Simulation summary

Calculations on Sb-site Pb (Pb_Sb) in Rh7Yb4Sb6 (Im-3m) (site fraction 1/24) with DFT (PBEsol) (remark: doubtful: two programs disagree under PBEsol) yield an electronic DOS in a window of about ±0.4 eV centered on the Fermi energy of 3.825 states/eV per atom.
Calculations on a neutral C-on-Si antisite defect (C_Si) (site 1 of 2) in Ti2NbSi2C5 (P3m1) (30-site supercell) with DFT (PBEsol) yield an electronic DOS in a window of about ±0.4 eV centered on the Fermi energy of 0.292 states/eV per atom.
With vdW-DF2, we obtain for AuSnBi (R3) an electronic DOS in a window of about ±0.4 eV centered on the Fermi energy of 0.494 states/eV per atom.
Calculations on Al4Pd4Ca3 (I-42m) with DFT (PBEsol) yield an electronic DOS in a window of about ±0.4 eV centered on the Fermi energy of 0.480 states/eV per atom.
With hybrid DFT (HSE06), we obtain for Ag-site Hg (Hg_Ag) (site 4 of 6) in In2Ag3Au (P3m1) (site fraction 1/24) an electronic DOS in a window of about ±0.4 eV centered on the Fermi energy of 0.289 states/eV per atom.
With DFT (PBEsol), we obtain for Ba-site La (La_Ba) (next to 4 Al and 8 Ga) in ordered BaGa1.5Al0.5 (Fmmm) (site fraction 1/8) an electronic DOS in a window of about ±0.4 eV centered on the Fermi energy of 0.688 states/eV per atom.
Calculations on MoGeSi (P4/nmm) with hybrid DFT (HSE06) yield an electronic DOS in a window of about ±0.4 eV centered on the Fermi energy of 0.090 states/eV per atom.
With DFT (r2SCAN), we obtain for O-site F (F_O) (site 1 of 2) in Ti2TaO6 (P42/mnm) (site fraction 1/24) an electronic DOS in a window of about ±0.4 eV centered on the Fermi energy of 0.288 states/eV per atom, a spin polarization ratio near the Fermi energy of 77.99 %, a net μ_spin per cell of 5 Bohr magnetons and a largest on-site spin moment of 0.602 Bohr magnetons.
With vdW-DF-cx, we obtain for a neutral Pd vacancy (site 4 of 4) in La2ZrPd9 (P4/mmm) (24-atom cell) an electronic DOS in a window of about ±0.4 eV centered on the Fermi energy of 0.223 states/eV per atom.
Calculations on Al6ScZrHf2 (C2) with DFT (PBEsol) yield an electronic DOS in a window of about ±0.4 eV centered on the Fermi energy of 0.629 states/eV per atom and a formation energy referenced to the C2 phases of HfZrAl3 and HfScAl3 of 6.151 meV per atom.
Calculations on a neutral Sn-site vacancy (V_Sn) (site 2 of 3) in ordered Sn0.25Si0.75 (P3m1) (36-site supercell) with DFT (PBEsol) yield an electronic DOS in a window of about ±0.4 eV centered on the Fermi energy of 0.193 states/eV per atom.
Calculations on Ta-site W (W_Ta) in Al5Ni2Ta (I4/mmm) (site fraction 1/5) with optB88-vdW yield an electronic DOS in a window of about ±0.4 eV centered on the Fermi energy of 0.350 states/eV per atom.
With r2SCAN+rVV10, we obtain for Al2NiPt (I-4m2) an electronic DOS in a window of about ±0.4 eV centered on the Fermi energy of 0.251 states/eV per atom.
Calculations on AlRh3 (I4/mmm) with hybrid DFT (HSE06) yield an electronic DOS in a window of about ±0.4 eV centered on the Fermi energy of 0.455 states/eV per atom.
With DFT (PBEsol), we obtain for Y9Sn3PTe5 (C2) (close pair) an electronic DOS in a window of about ±0.4 eV centered on the Fermi energy of 0.289 states/eV per atom.
Calculations on V2NbTa2C5 (R3m) with DFT (r2SCAN) yield an electronic DOS in a window of about ±0.4 eV centered on the Fermi energy of 0.433 states/eV per atom.
Calculations on NbW5CN5 (Pm) with DFT (PBEsol) yield an electronic DOS in a window of about ±0.4 eV centered on the Fermi energy of 0.411 states/eV per atom.
With DFT (r2SCAN), we obtain for a neutral Si-on-Ag antisite defect (Si_Ag) (site 2 of 4) in Al8Ag4CaSi (P4mm) (28-site supercell) an electronic DOS in a window of about ±0.4 eV centered on the Fermi energy of 0.271 states/eV per atom.
Calculations on Al-site Zn (Zn_Al) in AlNi5 (Cmmm) (site fraction 1/6) with hybrid DFT (HSE06) yield an electronic DOS in a window of about ±0.4 eV centered on the Fermi energy of 0.291 states/eV per atom, a spin polarization ratio near the Fermi energy of -22.64 %, a net μ_spin per cell of 18 Bohr magnetons and a largest on-site spin moment of 0.808 Bohr magnetons.
Calculations on a neutral Ir-site vacancy (V_Ir) (next to 12 Ir) in Ir3Ru (P4/mmm) (32-site supercell) with DFT (r2SCAN) yield an electronic DOS in a window of about ±0.4 eV centered on the Fermi energy of 0.897 states/eV per atom.
Calculations on Pt4Sr3Ge2 (C2/m) with DFT (r2SCAN) yield an electronic DOS in a window of about ±0.4 eV centered on the Fermi energy of 0.404 states/eV per atom.
With hybrid DFT (HSE06), we obtain for Ni3Pt4CoSi8 (Pm) an electronic DOS in a window of about ±0.4 eV centered on the Fermi energy of 0.186 states/eV per atom.
With DFT (r2SCAN), we obtain for BaNbP2O8 (C2/m) (remark: doubtful: the average over energy may be far from the value at the Fermi level itself, and can even change the other way) an electronic DOS in a window of about ±0.4 eV centered on the Fermi energy of 0.431 states/eV per atom.
With DFT (PBEsol), we obtain for Pd substituting for Ru in VRuCoSi3 (R3m) (1 in 4) an electronic DOS in a window of about ±0.4 eV centered on the Fermi energy of 0.638 states/eV per atom.
Calculations on a neutral N vacancy in Sc4SnN2S (P-6m2) (32-atom cell) with DFT (PBEsol) yield an electronic DOS in a window of about ±0.4 eV centered on the Fermi energy of 0.412 states/eV per atom.
Calculations on Ag substituting for Sn (10-fold site) in Pt2Sn3 (P63/mmc) (16.7% Ag) with WC yield an electronic DOS in a window of about ±0.4 eV centered on the Fermi energy of 0.352 states/eV per atom.
Calculations on Ti-site Pb (Pb_Ti) in FeTiK2O6 (P4mm) (site fraction 1/4) with hybrid DFT (HSE06) yield an electronic DOS in a window of about ±0.4 eV centered on the Fermi energy of 0.072 states/eV per atom, a spin polarization ratio near the Fermi energy of 14.76 %, a net μ_spin per cell of 9.13 Bohr magnetons and a largest on-site spin moment of 2.432 Bohr magnetons.
Calculations on Ta-site Ti (Ti_Ta) (site 1 of 4) in MoNb2Ta5C8 (C2/m) (site fraction 1/10) with r2SCAN+D3(BJ) yield an electronic DOS in a window of about ±0.4 eV centered on the Fermi energy of 0.315 states/eV per atom.
With DFT (PBEsol), we obtain for palladium silicide (Pd2Si) (Fm-3m) an electronic DOS in a window of about ±0.4 eV centered on the Fermi energy of 0.475 states/eV per atom.
With OFR2, we obtain for InZr3C (Pm-3m) an electronic DOS in a window of about ±0.4 eV centered on the Fermi energy of 0.544 states/eV per atom.
With vdW-DF-cx, we obtain for Mo2WZrS8 (P-6m2) an electronic DOS in a window of about ±0.4 eV centered on the Fermi energy of 0.150 states/eV per atom.
With SG4, we obtain for Co9MoTi2 (R3m) an electronic DOS in a window of about ±0.4 eV centered on the Fermi energy of 1.284 states/eV per atom.